Simulation summary

compound & case & theory & remark & result \\
\hline
an O vacancy near the interface of HfO2/SiO2 on Si(110) & 0.4 Å into the amorphous SiO2 from interface 3, the second interface of SiO2 with HfO2, total charge 0, reaction: Si-Si + H2 → Si-H + H-Si & hybrid DFT (HSE06) & one path at one site in one model; the reactants have a lower arrangement; not checked against measurements & EIS relative to neutral site + H2(g) 0.40 eV \\
regular Sn-O bond near the interface of amorphous SiO2 on rutile SnO2(101) & 0.8 Å into the rutile SnO2 from interface 1, total charge 0, reaction: Sn-O + H2 → Sn-H + H-O & r²SCAN+rVV10 & one path at one site in one model; the bonds that change differ from those named; not checked against measurements & EIS relative to neutral site + H2(g) 1.79 eV; saddle-point energy relative to the neutral site and H2 at infinite separation 2.49 eV; final-state energy on the reaction path, measured from the unreacted neutral site and isolated H2 0.95 eV \\
a regular Hf-O bond near the interface of HfO2 on Ge(001) & 1.8 Å into the amorphous HfO2 from interface 1, the upper (001) face of Ge against HfO2, total charge 0, reaction: Hf-O + H2 → Hf-H + H-O & hybrid DFT (HSE06) & one path at one site in one model; an end point may not be fully relaxed; not checked against measurements & EIS relative to neutral site + H2(g) 0.33 eV; final-state energy on the reaction path, measured from the unreacted neutral site and isolated H2 1.31 eV \\
an O vacancy near the interface of SiO2 on relaxed Si0.25Ge0.75(001) & 1.4 Å into the amorphous SiO2 from interface 1, total charge 0, reaction: Si-Si + H2 → Si-H + H-Si & DFT (r2SCAN) & one path at one site in one model; the reactants have a lower arrangement; not checked against measurements & EIS relative to neutral site + H2(g) 0.03 eV \\
V_O near the HfO2/Si(001) interface & 1.1 Å into the amorphous HfO2 from interface 1, the upper (001) face of Si against HfO2, total charge 0, reaction: the O vacancy + H2 → 2 H on its cations & HISS & one path at one site in one model; the bonds that change differ from those named; an end point may not be fully relaxed; the reactants have a lower arrangement; not checked against measurements & EIS relative to neutral site + H2(g) 0.41 eV \\